First-principles data

Crystal & Space group & experiment & Functional & Result \\
\hline
trigonal Fe2 Si1 & P-3m1 & Fe2 Si1 (phase not stated): density 7 g/cm³ & r²SCAN & crystallographic density D$_x$ 7.30 g/cm3 \\
orthorhombic Al1 Si2 Yb2 & Immm & - & r²SCAN & crystallographic density D$_x$ 7.05 g/cm3; energy relative to the most stable decomposition products 57 meV/atom; atomization energy per atom 3.99 eV atom⁻¹; density of states at the Fermi energy 1.02 per eV per atom \\